Calculated properties

Within BEEF-vdW, the (110) surface of MgAgCl3 (P2_1/m, #11) (thickness t = 13.1 Å) (remark: doubtful: it includes the strain energy of another functional's geometry) is found to have an E_surf of 0.23 J/m2. Within r2SCAN+D4, the (010) surface of Cd4ZnSeTe4 (Cm, #8) (thickness t = 8.9 Å) (remark: doubtful: it includes the strain energy of another functional's geometry) is found to have an E_surf of 0.35 J/m2. The (110) surface of Hf2InB2 (Cmmm, #65) (thickness t = 6.1 Å) was studied in MS0 (remark: doubtful: it includes the strain energy of another functional's geometry), where its E_surf equals 2.34 J/m2. Within rVV10, a free-standing 2D crystal of Hf2S3Te (C2/m, #12) (4-layer) is found to have a work function Φ of 5.08 eV.